First-principles data

Compound, Case, Functional, Mean bond length from Ta to the ligand's carboxyl O [Å], Mean bond length from Ta to hydroxide [Å], Mean bond length from Ta to water [Å], Number of hydrogen bonds donated to the outer waters, Number of hydrogen bonds accepted from the outer waters
[Ta(C2O4)2(OH)2(H2O)]- in aqueous media, "pentagonal bipyramidal, singlet, ligand bound by 4 carboxyl O; ligand, in any protonation state: oxalate", B3LYP-D4/C-PCM with 12 explicit outer waters, 2.140, 1.899, 2.211, 4, 7